DFT results

Compound & Space group & Case & Method & Remark & Effective activation energy at 300 °C of diffusion by the Re interstitial, formation plus migration (along b) [eV] \\
\hline
Al$_{6}$Re & Cmcm & 0.2 at.% excess Re & PBEsol + dilute-defect thermodynamics & the same calculation in r2SCAN missed its lab check on diffusion in compounds; a lower path may exist & 2.48 \\